Simulation summary

Q: What does HSE give for an oxygen–gallium divacancy (v_O–v_Ga) in monoclinic IGZO (space group P2/m, monoclinic) (cations ordered, O site, first shell of 2 Ga + 2 Zn with mean distance 2.03 Å, m_tot = 1 μB at q = +2 and 2 μB at q = +1, metastable (not lowest-energy) state at q = +1) (remark: one charge is never the lowest (negative U); one charge would lose its carrier to a band; from an extrapolated curve; such values missed their lab check)?
A: The reorganisation energy λ for q = +1, starting at the q = +2 equilibrium geometry is 1.13 eV and the Huang–Rhys factor S for relaxation in charge state +1 from the geometry of charge state +2 is 49.

Task: estimate the RPBE result for oxygen diffusion in the Mo lattice (remark: the same calculation in r2SCAN missed its lab check; the saddle lies below the minimum in this method, so it's no true barrier).
Answer: E_a (diffusion, incl. any defect formation) -0.10 eV

Q: What does GGA-PBEsol give for N interstitial at the (1/2)⟨110⟩ dislocation of 60° character in cubic iridium (space group Fm3̄m, cubic) (slip vector 1/2⟨110⟩ on (111), line sense along ⟨110⟩, one defect per 8.1 Å of dislocation length)?
A: The shortest interatomic distance to N at the core is 1.94 Å, the net charge of N at the dislocation core from Löwdin population analysis is -0.59 e, the distance from the dislocation core center to the most stable site is 3.5 Å and the excess Voronoi volume of its most stable site in the clean dislocation core is 5.3 %.

Task: estimate the RPBE-D3//r2SCAN+rVV10 result for Fe(acac)3 adsorbed on α-cristobalite SiO2(101) with 4.9 single silanols per nm² (coverage 0.61 × 10¹⁴ cm⁻², molecular state) (remark: the same calculation in r2SCAN+rVV10 missed its lab check).
Answer: E_ads (negative for stable adsorption) -1.37 eV

Task: estimate the HSE result for a substitutional Co dopant in diamond cubic silicon (charge -2, spin 3/2, about Td symmetry, nucleus: Co with 4 Si at 2.31 Å, part of the defect and with the most spin) (remark: not checked against measurements; sensitive to the k-mesh).
Answer: cobalt-59 electric quadrupole coupling constant eQV_zz/h 0.00 MHz

Task: estimate the HSE06-D3(BJ)//r2SCAN+rVV10 result for the reaction Al* + BF3(g) → [1 B in Al's place]* + AlF3(g) at a top Al atom (originally bonded to 3 O) on clean α-Al₂O₃(0001) (in-plane supercell area: 1.37 nm2) (remark: not checked against measurements).
Answer: energy of reaction for the conversion -0.18 eV

Q: What does PBE0-D3(BJ)/SMD//B3LYP-D4 give for Al–N bond cleavage in [Al(OH)₃–NH₂]⁻ (a cluster model of AlN in alkaline solution) by aqueous HF₂⁻ (3 additional explicit H₂O, etchant at 1 mol L⁻¹, path starting with binding of the new group at the metal center) (remark: this method missed its lab check; the change with temperature is unreliable; continuum solvation is poor at so high a charge; the metal has fewer neighbors than in many solids, so may react far more easily than its film; the metal may hold too few waters; ωB97M-V's barriers on metals are below measured ones)?
A: The log10 of the Eyring rate constant per bond (s⁻¹) at 80 °C and 1 M etchant is 10.0.

Task: estimate the harmonic transition-state theory on optB88-vdW//rev-vdW-DF2 result for Ru(CH₃)Cl₃* dissociation into RuCl₃* and CH₃* on Ru(0001) (remark: the same calculation in rev-vdW-DF2 missed its lab check on barriers; further bonds break past the saddle).
Answer: log₁₀ of the forward rate constant k_f (s⁻¹) at 200 °C 8.5, log₁₀ of the forward rate constant k_f (s⁻¹) at 300 °C 9.3, log₁₀ of the forward rate constant k_f (s⁻¹) at 400 °C 9.9 and log10 of the reverse rate coefficient in s⁻¹ per surface site at 300 °C, for unit coverages of the reacting species 8.9

Task: estimate the HSE result for B on Al's site next to a vacancy of Al in wurtzite AlN (space group P63mc) (charge 0, spin 3/2, about C1 symmetry, nucleus: N with 3 Al at 1.86 to 1.88 Å, 3.51 Å from the atom with the most spin).
Answer: a_iso(¹⁴N) 10.4 MHz, nitrogen-14 anisotropic hyperfine parameter (A∥ − a)/2 10.9 MHz, ¹⁴N quadrupole coupling constant e²qQ/h 4.75 MHz, EFG asymmetry parameter η 0.02, Voronoi spin population of the atom 0.717 electrons and s-orbital spin population in the atom's PAW sphere 0.020 electrons

Task: estimate the DD-r2SCAN result for Sc on Ga's site next to a vacancy of N in wurtzite GaN (space group P63mc) (net spin 0 μB at charge +3 and 1 μB at charge +2, in a metastable form at charge +2) (remark: the pair isn't bound at some charges; such values missed their lab check).
Answer: reorganisation energy λ for q = +3, starting at the q = +2 equilibrium geometry 0.99 eV and reorganisation energy λ for q = +2, starting at the q = +3 equilibrium geometry 1.07 eV

Q: What does r2SCAN on HSE06 geometries give for the O–Mg complex (O_N–Mg_Si) in β-silicon nitride (charge +1, spin 1, on the N site with 3 Si at a mean 1.74 Å, about C1 symmetry, nucleus: N with 2 Si at 1.74 Å and 1 Mg at 1.97 Å, with the most spin)?
A: The ¹⁴N quadrupole coupling constant e²qQ/h is 4.36 MHz and the Voronoi spin population of the atom is 0.679 electrons.

Q: What does LAK + Landauer transport give for the Σ5 (670)/(9-20)[001] asymmetric tilt grain boundary in fcc Cu (remark: the same calculation in r2SCAN missed its lab check)?
A: The resistance-area product is 0.201 fΩ m², the electron reflection coefficient R (mean), (670) side incidence is 20.1 %, the electron reflection coefficient R (mean), (92̄0) side incidence is 17.4 % and the conductance per area from the Landauer formula is 0.9338 ×10¹⁵ S/m².

Q: What does r2SCAN+rVV10 give for 2,2,6,6-tetramethyl-3,5-heptanedione (enol) adsorbed on hydroxylated monoclinic HfO2(-111), with 2.3 terminal OH and 2.3 bridging OH per nm² (coverage 0.57 × 10¹⁴ cm⁻², molecular state) (remark: at best metastable, as a reacted form is lower in r2SCAN+rVV10)?
A: The adsorption-induced deformation energy of the surface is 0.27 eV, the adsorbate preparation energy is 0.16 eV, the interaction term of the adsorption energy, with adsorbate and surface in their deformed geometries is -2.18 eV and the nonlocal correlation contribution to the adsorption energy (dispersion) is -0.76 eV.

Task: estimate the r2SCAN + harmonic transition-state theory result for a Si dangling bond bonded to two C atoms and one N atom near the interface between nitrided SiO₂ and 4H-SiC(112̄0) (0.6 Å into the 4H-SiC from interface 1, total charge 0, reaction: Si-H + HCl → Si-Cl + H2) (remark: one path at one site in one model; only H's modes are counted; no tunnelling; not checked against measurements).
Answer: hydrogen/deuterium rate ratio of the forward reaction at 125 °C 2.7, hydrogen/deuterium rate ratio of the forward reaction at 400 °C 2.0, H/D KIE for the reverse step at 125 °C 2.6 and H/D KIE for the reverse step at 400 °C 2.2

Task: estimate the HSE06 on r2SCAN geometries result for an O atom (bonded to 1 In, 1 Ga and 2 Zn; 3.90 Å from the defect) at an O vacancy (charge +2; the missing O was bonded to 2 In and 1 Zn; nearest metals In at 2.2 Å, In at 2.5 Å, Zn at 2.7 Å, Ga at 3.4 Å and Ga at 3.5 Å) in amorphous In-Ga-Zn-O (In:Ga:Zn = 1:3:2) (remark: such values missed their lab check; a learned potential made the glass; includes a lasting rearrangement of the glass).
Answer: ¹⁷O quadrupole coupling C_Q (eQV_zz/h) -2.55 MHz

Task: estimate the B2GP-PLYP-D3(BJ)//ωB97X-D3(BJ) result for gaseous CrO (name: chromium monoxide) (remark: this method's mean absolute error is over its lab check's limit; spin-contaminated).
Answer: adiabatic IP 8.23 eV

Task: estimate the r2SCAN+rVV10//rev-vdW-DF2 result for SiI* + H* → HI* + Si* on the silicon-terminated (112) surface of tetragonal WSi₂ (remark: not checked against measurements).
Answer: reaction energy with each species adsorbed separately 1.57 eV

Task: estimate the r2SCAN+rVV10 on rev-vdW-DF2 geometries result for an ordered monolayer of the thiol C11H24OS (R-SH → RS* + H*, R = 11-hydroxyundecyl, H* on a surface anion) on clean TiO₂ anatase (101) (coverage 2.58 molecules nm⁻², 1 per surface cell) (remark: this kind of calculation missed its lab check; such changes were mostly too negative; protons moved, so the layer isn't quite the equation's product).
Answer: change in work function after coating, taken as the vacuum-level step with band bending neglected -1.67 eV

Task: estimate the ωB97X-D3(BJ) result for the reaction of TiCl₄ with N₂H₄ to form Ti(NH₂NH)Cl₃ and HCl in the gas phase.
Answer: Ti–Cl interatomic distance for the bond that reacts in the first reactant 2.16 Å, MBO(Ti–Cl) for the reacting bond in the first reactant 1.20, Hirshfeld atomic charge on titanium in reactant 1 0.42 e, d(H–N) of the reacting bond in the second reactant 1.02 Å and BO_Mayer(H–N) of the reacting bond in reactant 2 0.99

Q: What does r2SCAN with spin–orbit coupling + Boltzmann transport with a constant mean free path give for hexagonal InTaS₂ (space group P6₃/mmc, hexagonal) (after r2SCAN structural relaxation) (remark: not checked against measurements; without dispersion, so weakly bound layers or chains may lie too far apart)?
A: The transverse orbital magnetoresistance ratio averaged over three axes for field times mean free path of 100 T nm is 1.4 %, the transverse orbital magnetoresistance ratio averaged over three axes for field times mean free path of 1000 T nm is 37 %, the orbital contribution to the longitudinal magnetoresistance at Bλ = 100 T nm, averaged over x, y and z is 0.28 % and the orbital contribution to the longitudinal magnetoresistance at Bλ = 1000 T nm, averaged over x, y and z is 3.7 %.

Task: estimate the HSE result for Si dangling bond with two N and one O back bonds near the Si(001)/Si₂N₂O interface (3.5 Å deep in a-Si₂N₂O, measured from interface 1) (remark: one site in one model).
Answer: total spin magnetic moment (q = +1) 0.00 μB, closest-neighbor bond length of the Si atom, to O, charge state +1 1.58 Å and net atomic charge on the Si atom from IAO population analysis, charge state +1 1.63 e

Task: estimate the transition-state theory on RPBE//r2SCAN+rVV10 result for the reaction SiH2Cl2(g) → SiH2Cl* + Cl* (dissociative adsorption) at two neighbouring rebonded atoms at a step's foot (bare Ge and bare Ge) on otherwise hydrogen-covered silicon (001)-(2×1) surface with SB steps in the rebonded configuration (4.73 nm² simulation cell) (remark: r2SCAN+rVV10 missed its lab check on barriers).
Answer: log rate (base 10, s⁻¹ per free site) with the gas at 1 Torr as the initial state, at 400 °C -1.8, log rate (base 10, s⁻¹ per free site) with the gas at 1 Torr as the initial state, at 600 °C -1.0, log rate (base 10, s⁻¹ per free site) with the gas at 1 Torr as the initial state, at 800 °C -0.5 and log rate (base 10, s⁻¹ per free site) with the gas at 1 Torr as the initial state, at 1000 °C -0.1

Q: What does GGA-PBEsol give for wz-Al₀.₇₅Sc₀.₂₅N with O impurities on 6.25% of anion lattice sites, compensated by vacancies on 2.08% of cation lattice sites (unstressed, one Al₃₅Sc₁₂N₄₅O₃ SQS, uniform polarity inversion across the flat-layer hexagonal state) (remark: the same calculation in r2SCAN+rVV10 missed its lab check; real films switch at far lower fields)?
A: The intrinsic switching field from the maximum slope of the energy path, forward is 15.2 MV/cm and the backward intrinsic coercive field (maximum-slope estimate from the switching path) is 13.5 MV/cm.

Q: What does ωB97X-D3(BJ) give for gaseous AlH2Me⁺ (doublet, cation of: dihydrido(methyl)aluminium)?
A: The Hirshfeld partial charge on aluminum is 0.81 e, the Hirshfeld partial charge of each terminal H ligand at the Al center is -0.07 e, the methyl ligand charge (Hirshfeld) is 0.33 e, the Hirshfeld spin population on the Al atom is 0.17, the Hirshfeld spin population on each terminal H atom bonded to the central Al is 0.06 and the integrated Hirshfeld spin density on the methyl group is 0.74.